Calculated properties

Al3NiCoIrZr3 [P3], neutral Ir-on-Zr antisite, supercell of 27 atoms; MS-B86bl; D(E) averaged from about 0.4 eV below to about 0.4 eV above E_F: 0.577 states/eV per atom
TiInTl2Cl6 [R-3]; DFT (LDA); D(E) averaged from about 0.4 eV below to about 0.4 eV above E_F: 0.432 states/eV per atom; spin polarization near E_F: 85.36 %; largest atomic spin magnetic moment: 0.823 μB
Al2NiPd3Zr2 [P3m1]; DFT-r2SCAN; D(E) averaged from about 0.4 eV below to about 0.4 eV above E_F: 0.543 states/eV per atom
WC-type TaN, Zn incorporated on the Ta sublattice, 1 out of 18; DFT-HSE06; D(E) averaged from about 0.4 eV below to about 0.4 eV above E_F: 0.143 states/eV per atom
NiCo2FeSe6 [R3], neutral Se self-interstitial, supercell of 30 atoms; DFT-r2SCAN; D(E) averaged from about 0.4 eV below to about 0.4 eV above E_F: 0.554 states/eV per atom
Ru6MoW [P-3m1], neutral Mo-on-W antisite, supercell of 48 atoms; DFT-HSE06; D(E) averaged from about 0.4 eV below to about 0.4 eV above E_F: 0.836 states/eV per atom
Sn4GeSi3 [R3m], Al substituting for Sn (site 1 of 4), 1 in 16; DFT-r2SCAN; D(E) averaged from about 0.4 eV below to about 0.4 eV above E_F: 0.145 states/eV per atom
Ga4N2PAs [Pm], Mg incorporated on the Ga sublattice (site 1 of 4), 1 out of 16; DFT-PBEsol; D(E) averaged from about 0.4 eV below to about 0.4 eV above E_F: 0.132 states/eV per atom
Ni2AuInSb [P3m1]; BEEF-vdW; D(E) averaged from about 0.4 eV below to about 0.4 eV above E_F: 0.475 states/eV per atom
CuSrP [P-6m2], neutral P vacancy defect, supercell of 24 atoms; DFT-HSE06; D(E) averaged from about 0.4 eV below to about 0.4 eV above E_F: 0.273 states/eV per atom
TlRuTeO6 [P312]; DFT-r2SCAN; D(E) averaged from about 0.4 eV below to about 0.4 eV above E_F: 0.288 states/eV per atom; spin polarization near E_F: -40.73 %; largest atomic spin magnetic moment: 1.256 μB
CuAgCo2 [I4/mmm]; DFT-r2SCAN; D(E) averaged from about 0.4 eV below to about 0.4 eV above E_F: 0.582 states/eV per atom; spin polarization near E_F: -54.91 %; largest atomic spin magnetic moment: 1.955 μB
Fe10ZrSi2 [C2/m], neutral Fe-on-Si antisite, supercell of 26 atoms; r2SCAN+rVV10; D(E) averaged from about 0.4 eV below to about 0.4 eV above E_F: 0.553 states/eV per atom; spin polarization near E_F: -23.06 %; net spin magnetic moment per cell: 50.01 μB; largest atomic spin magnetic moment: 2.881 μB
Zr5Te6 [P-3m1], Na substituting for Zr (site 1 of 4), 1 in 15; DFT-r2SCAN; D(E) averaged from about 0.4 eV below to about 0.4 eV above E_F: 0.644 states/eV per atom
Ni4TiMg [F-43m], Cu incorporated on the Ni sublattice, 1 out of 16; DFT-PBEsol; D(E) averaged from about 0.4 eV below to about 0.4 eV above E_F: 0.837 states/eV per atom
PtMo12Ge3 [Pmmm], As incorporated on the Ge sublattice (site 2 of 2), 1 out of 6; DFT-r2SCAN; D(E) averaged from about 0.4 eV below to about 0.4 eV above E_F: 0.505 states/eV per atom
AgAu3La2 [Fmmm], In incorporated on the Au sublattice (site 1 of 2), 1 out of 18; DFT-r2SCAN; D(E) averaged from about 0.4 eV below to about 0.4 eV above E_F: 0.694 states/eV per atom
SrIr4Zn8 [C2/m]; DFT-r2SCAN; D(E) averaged from about 0.4 eV below to about 0.4 eV above E_F: 0.384 states/eV per atom
AlPt4Sc2Ge [Amm2], neutral Al-on-Pt antisite (next to 1 Al, 2 Ge, 4 Pt and 4 Sc), supercell of 24 atoms; rSCAN; D(E) averaged from about 0.4 eV below to about 0.4 eV above E_F: 0.330 states/eV per atom
Al3GaPt4Sr2 [C222], K incorporated on the Sr sublattice, 1 out of 6; DFT-HSE06; D(E) averaged from about 0.4 eV below to about 0.4 eV above E_F: 0.346 states/eV per atom
SnGe6 [R-3m]; DFT-r2SCAN; D(E) averaged from about 0.4 eV below to about 0.4 eV above E_F: 0.041 states/eV per atom
Co4PtNi15 [P4/mmm]; DFT-PBEsol; D(E) averaged from about 0.4 eV below to about 0.4 eV above E_F: 1.381 states/eV per atom; spin polarization near E_F: -67.70 %; Hill-averaged shear modulus G_H: 109.2 GPa; E_VRH: 283.4 GPa; C11: 324.9 GPa; C12: 189.1 GPa
GaPtBa [P2_13]; TM; D(E) averaged from about 0.4 eV below to about 0.4 eV above E_F: 0.622 states/eV per atom
Sn4Cu3MgCa2 [C222], Li incorporated on the Cu sublattice (8-fold site), 1 out of 9; DFT-r2SCAN; D(E) averaged from about 0.4 eV below to about 0.4 eV above E_F: 0.358 states/eV per atom
AlZr5Sb3 [P6_3/mcm]; HISS; D(E) averaged from about 0.4 eV below to about 0.4 eV above E_F: 0.343 states/eV per atom
ThBrCl [P21/m], I substituting for Br, 1 in 8; HSE06+D3(BJ); D(E) averaged from about 0.4 eV below to about 0.4 eV above E_F: 0.319 states/eV per atom
WTa5C6 [C2/m], neutral Ta vacancy defect (site 3 of 3), supercell of 36 atoms; MS1; D(E) averaged from about 0.4 eV below to about 0.4 eV above E_F: 0.259 states/eV per atom
Co7V [P-6m2], Pt incorporated on the Co sublattice (site 2 of 3), 1 out of 21; DFT-PBEsol (remark: doubtful); D(E) averaged from about 0.4 eV below to about 0.4 eV above E_F: 1.060 states/eV per atom; spin polarization near E_F: -26.89 %; net spin magnetic moment per cell: 21.95 μB; largest atomic spin magnetic moment: 1.556 μB
Sn4Ga2In5 [C2/m], neutral In vacancy defect (9-fold site), supercell of 33 atoms; DFT (LDA); D(E) averaged from about 0.4 eV below to about 0.4 eV above E_F: 0.476 states/eV per atom
Ta5Mo3 [P4/mmm]; DFT (LDA); D(E) averaged from about 0.4 eV below to about 0.4 eV above E_F: 0.915 states/eV per atom
Ge3SiC [C2/m]; SOGGA11; D(E) averaged from about 0.4 eV below to about 0.4 eV above E_F: 0.123 states/eV per atom
Ti2HfTe4Se2 [C2/c]; HSE06+D3(BJ); D(E) averaged from about 0.4 eV below to about 0.4 eV above E_F: 0.228 states/eV per atom